DFT results

With r2SCAN+rVV10, we obtain for W2XeS4 (P-6m2) a formation energy of -0.77 eV per atom.

With r2SCAN, we obtain for Y₂Rh₄PbBi (R3̄m, No. 166) a formation energy of -0.57 eV per atom.

Calculations on La₂Ni₃Bi₄ (P4mm, No. 99) with r2SCAN with spin-orbit coupling yield a mean spin splitting at the Fermi level in r2SCAN of 85 meV.

Calculations on Cs2O (Pnnm) with r2SCAN+rVV10 yield a magnetic moment of 0.00 μB per atom.

Calculations on AuPO₃ (C222₁, No. 20) with r2SCAN+rVV10 yield a lowest optical vibration at Γ of 61 cm⁻¹ and a highest vibration at Γ, with the longitudinal shift of 1214 cm⁻¹.

Calculations on SrCuP (P6₃/mmc, No. 194) (element: Cu) with r2SCAN yield a mean screening shift of Cu 2p3/2 of 0.40 eV.

With DD-r2SCANH with spin-orbit coupling, we obtain for SnAsBr (P-3m1) an excess of the least direct gap over the band gap by DD-r2SCANH of 0.00 eV.

Calculations on ZnP5S3 (P-1) with r2SCAN+rVV10 yield a volume of 21.7 Å³ per atom.